Calculated properties

rev-vdW-DF2 predicts that monoclinic Cd4GeSiO8 (P2/m, #10) (+1.6% (010) biaxial strain) has a hole mass (harmonic mean over directions) of 2.052 m_e, an energy relative to the unstrained cell of 5.954 meV/atom and a mean in-plane stress, positive in tension of 4.998 GPa.
r2SCAN gives monoclinic InSeS (P2_1/c, #14) a hole mass (harmonic mean over directions) of 0.969 m_e.
r²SCAN+rVV10 gives orthorhombic Ca2CoCuO4 (Cmmm, #65) (remark: doubtful) a net moment of 0.25 μB/atom.
PBEsol gives rhombohedral Ag3AsS3Te (R3m, #160) a volume of 32.1 Å³/atom.
r2SCAN gives rhombohedral Cd7Se5Te2 (R3m, #160) a mean electron mass of 0.08 m_e.
PBEsol predicts that cubic Na3VTe4 (P-43m, #215) (remark: doubtful) has a mean electronic relative permittivity of 3.055 and a long-wavelength refractive index (mean over directions) of 1.748.
PBEsol gives Ca2ZnS3 (P-3m1) an elastic Debye temperature of 340.2 K.
r2SCAN predicts that trigonal ScAl6GaN8 (P3m1, #156) has a volume of 11.0 Å³/atom.
r2SCAN gives orthorhombic CaPb2Te3 (Immm, #71) (+0.5% strain applied along the [010] axis) a volume of 34.5 Å³/atom.
MS-B86bl gives Ta2Cr3 (I4/mmm) a theoretical band gap of 0.00 eV.
r2SCAN predicts that rhombohedral FePdF6 (R-3, #148) has a lattice constant a of 5.014 Å, a lattice constant c of 13.76 Å, a density of 4.592 g/cm³ and a mean distance to the nearest neighbour of 1.939 Å.
SOGGA11 gives tetragonal FeBr4 (I-42m, #121) a net moment of 0.80 μB/atom.
M06 gives monoclinic Li2HgGeTe2S2 (C2, #5) a theoretical smallest direct gap of 2.745 eV.
AM05 gives ZnTe (P6422) (-3% biaxial strain in the (10-10) plane) a mean electron mass of 0.05 m_e. When unstrained ZnTe (cubic (Td), F-43m) is measured, the electron mass is 0.12 m_e (single crystal).
r2SCAN predicts that Ba2BiTaO6 (C2/m) (+3% biaxial strain in the (010) plane) has a mean electron mass of 0.52 m_e.
PBEsol+DMFT predicts that tetragonal Ca2Ni4AgAs3 (P-4m2, #115) has a largest lasting moment of a d shell in the paramagnet of 0.119 μB, a largest instantaneous moment of a d shell of 0.987 μB and a mass enhancement of the quasiparticles of 1.362.
rigid-ion Morse (force field) predicts that monoclinic CaGe4O9 (C2, #5) (+0.5% (010) biaxial strain) has a volume of 12.9 Å³/atom.
r2SCAN gives rhombohedral Mo7Co6 (R-3m, #166) (uniaxial ε_[1-100] = +4.5%, ε⊥ = 0) a density of states within about 0.4 eV of the Fermi level of 1.020 states/eV per atom, an energy relative to the unstrained cell of 32.72 meV/atom and a uniaxial stress, positive in tension of 17.30 GPa.
HSE06 predicts that cubic YB6 (Pm-3m, #221) (+1% strain applied along the [111] axis) has a theoretical band gap of 0.00 eV.
PBEsol gives orthorhombic Mg2CdSe2Te (Cmc2_1, #36) a mean electron mass of 0.15 m_e.
PBEsol gives tetragonal Pt5AgSi (P4/mmm, #123) an energy of formation of -0.29 eV/atom.
r2SCAN predicts that tetragonal Rb2ZnSnTe4 (I-42m, #121) (-0.5% strain applied along the [001] axis) has a volume of 35.9 Å³/atom.
HSE06 predicts that rhombohedral Ir3PtAl4 (R-3m, #166) has a theoretical band gap of 0.00 eV.
r2SCAN predicts that orthorhombic In3Al2B3P8 (P222, #16) (+2% (010) biaxial strain) has a volume of 18.9 Å³/atom.